At the PBEsol ΔSCF on r2SCAN+rVV10 geometries level, an N atom (in H8NSi3; bonded to 3 Si, and to Zn of the surface) of reacted trisilylamine (split into H8NSi3 (on O and Zn) and H (on Ga)) on bare a-InGaZnO4 (coverage = 0.86/nm2) (remark: its lab check passed, but had no case like this; one small patch, and a learned potential made the glass; other products may be lower) shows a core-level N 1s binding energy (from the vacuum level of the adsorbate-free surface, calibrated to one measured line) of 404.64 eV.
At the RPBE ΔSCF on r2SCAN+rVV10 geometries level, a surface N atom (bonded to 5 Ti, and to W of the adsorbate; level with the adsorbate-free surface's top heavy atom) beside intact adsorbed WF6 on bare TiN(100) (coverage 0.86 per nm²) (remark: its lab check passed, but had no case like this) shows a core-level N 1s binding energy (from the Fermi level, calibrated to one measured line) of 397.51 eV and a core-level N 1s binding-energy shift (relative to the substrate's own line) of 0.29 eV.
According to PBEsol ΔSCF on r2SCAN+rVV10 geometries, an N atom (in C11H24N3Zr; bonded to 2 C and Zr; accepting an H bond from O; one of 2 alike) of reacted ZrCp(NMe2)3 (turned into C11H24N3Zr (with H from the slab, on O)) on Si(100)-(2×1), with one OH and one H on each dimer, and every OH on the same side of the row (coverage 0.85 per nm²) (remark: its lab check passed, but had no case like this; other products may be lower) has a core-level N 1s binding energy (from the vacuum level of the adsorbate-free surface, calibrated to one measured line) of 402.25 eV.
According to HSE06 ΔSCF on r2SCAN+rVV10 geometries, a surface N atom (bonded to 2 Si, and to Si of the adsorbate; 0.1 Å below the adsorbate-free surface's top heavy atom) beside reacted SiMe3(NMe2) (split into C4H11NSi (on N and Si), H (on N) and CH3 (on Si)) on bare (0001) β-Si3N4 (coverage = 0.67/nm2) (remark: its lab check passed, but had no case like this; the surface is metastable, as it has a lower form; other products may be lower) has a core-level N 1s binding energy (from the vacuum level of the adsorbate-free surface, calibrated to one measured line) of 403.48 eV and a core-level N 1s binding-energy shift (relative to the substrate's own line) of 0.83 eV.